Computed values

Crystal, Space group, Case, Method, Remark, Volume [Å³ per atom]
InFeB2O6, R-3, -1% uniaxial deformation along [11-20], MACE-MPA-0 (machine-learned potential), not the ground state, 10.0
Y4HfZrN6, C2/m, -, r²SCAN+SOC, -, 13.5
Ag2TlBiCl6, R3, (0001)-plane biaxial strain: +1%, PBEsol, -, 27.3
Cs4Ag2CuAuTe4, Imm2, -, PBEsol, -, 34.9
HfRh3B, Pm-3m, -, PBEsol, -, 13.6
wolframite-type ScTaO4, P2/c, -3% uniaxial strain along [010], r2SCAN, -, 11.5
ZrTaAg, P4/nmm, -, PBEsol, -, 18.6
NaLiCdSnTe4, I-4, -, rVV10, -, 36.3